Computed values

CdSeO4 (Pmn21), (100) surface, 13.1 Å film; r²SCAN; mean NN distance 1.751 angstrom; slab thickness between the outermost nuclei 12.51 angstrom; shortest interatomic distance 1.641 angstrom
WOF3, Ta substituting for W in a sheet, 1 in 4; r²SCAN; cell length a 5.531 angstrom; b lattice parameter 5.554 angstrom; thickness d from the bottommost to the topmost atom 3.697 angstrom; mean dopant–neighbour distance over the 6 closest atoms 1.942 angstrom; relative change in area per atom 0.635 %
hübnerite (MnWO₄), neutral missing tungsten atom, 24-atom cell; r²SCAN; average outward relaxation of the first-neighbor shell around the defect 0.297 angstrom; max. displacement of host atoms 0.391 angstrom
hexagonal BaPt (P6₃/mmc, #194), (11-20) facet, 10.0 Å film; r²SCAN; mean NN distance 2.889 angstrom; slab thickness between the outermost nuclei 7.847 angstrom; shortest interatomic distance 2.731 angstrom